Simulation summary

formula, system, method, remark, equilibrium charge state for any Fermi level position in the Ge gap [e]
"Ge_2O≡Ge• dangling bond with added OH, near the Al2O3/Ge(001) interface", "d = 0.2 Å into Ge, interface 2: lower Ge(001)/Al2O3", HISS, one site in one model; shallow levels aren't counted; a lower structure may be missing; the passivant also bonds to other atoms, 0.00